Calculated properties

(010)-oriented PbAu2BaO4 surface (space group C2/m), d_slab = 3.8 Å
functional: PBE
ionization potential: 5.42 eV

ordered Hf0.5Zr0.5NCl (space group C2/m), atomically thin sheet, 1L nanosheet
functional: PBE+D3(BJ)
ionization potential: 6.67 eV

CdSe, (10-10)-oriented slab, thickness ~8 Å, S replacing the outermost Se atoms
functional: PBE
ionization potential: 5.96 eV

InGaAsBi (space group R3m), (11-20) surface, 8.8 Å film
functional: r2SCAN
ionization potential: 4.63 eV

tetragonal SiS2 (space group I-42d), (110) surface, 12.0 Å film
functional: r2SCAN
ionization potential: 7.06 eV

orthorhombic SiP2 (space group Pbam), atomically thin sheet, 1L nanosheet
functional: LDA
ionization potential: 5.83 eV

AlSc2N3 (space group I4/mmm), (001) surface, 13.1 Å film
functional: PBE
ionization potential: 3.10 eV

MoSeTe (space group R3m), atomically thin sheet, 1L nanosheet
functional: r2SCAN
remark: doubtful
ionization potential: 5.69 eV

Bi2Te3, Si incorporated on the Bi sublattice (Si_Bi) in a sheet, 7.14% Si-doped
functional: HSE06
ionization potential: 5.30 eV

SiO2, (100)-oriented slab, thickness ≈ 10 Å
functional: PBEsol
ionization potential: 8.60 eV

R8 Si (space group R-3), (10-11) surface, 19.6 Å film, hydrogen-capped
functional: HSEsol
ionization potential: 4.32 eV

MgSiO3, (100)-oriented slab, approximately 12 Å thick, indexed in the unit cell of the ordered structure
functional: HSEsol
ionization potential: 9.08 eV

HfSSe (space group P3m1), atomically thin sheet, 4 monolayers
functional: r²SCAN+rVV10
remark: doubtful
ionization potential: 5.91 eV

(11-20)-oriented ordered Cd0.5Zn0.5Se surface (space group P3m1), d_slab = 6.2 Å
functional: PW91
ionization potential: 5.87 eV

(11-20)-oriented GeSiCSn surface (space group P3m1), d_slab = 7.4 Å
functional: LDA
ionization potential: 4.78 eV

(11-20)-oriented hexagonal Y2O2S surface, d_slab = 5.6 Å
functional: PBEsol
ionization potential: 4.20 eV

AlGaO3, (100)-oriented slab, film thickness ~12 Å, plane indexed on the ordered lattice, In replacing the outermost Al atoms
functional: r²SCAN+D3(BJ)
ionization potential: 6.86 eV

BiSbTe3 (space group R3m), sheet, 3 layers
functional: LDA
remark: doubtful
ionization potential: 5.06 eV

As2O3 (space group P2_1/c), atomically thin sheet, 1L nanosheet
functional: r²SCAN+rVV10
ionization potential: 6.50 eV

(11-20)-oriented Al2NP surface (space group P3m1), d_slab = 15.7 Å
functional: PBEsol
ionization potential: 4.94 eV

MoSTe (space group P-3m1), sheet, 2 layers
functional: HSE06@PBE
ionization potential: 6.04 eV

(100)-oriented BAl2P2As surface (space group Imm2), d_slab = 7.3 Å
functional: PBEsol
ionization potential: 5.59 eV

Sn2HfSe6 (space group C2/m), atomically thin sheet, 2 monolayers
functional: HSE06@PBE
ionization potential: 6.27 eV

CdTeMoO6 (space group P-42_1m), atomically thin sheet, 2 monolayers
functional: r²SCAN+D3(BJ)
ionization potential: 8.30 eV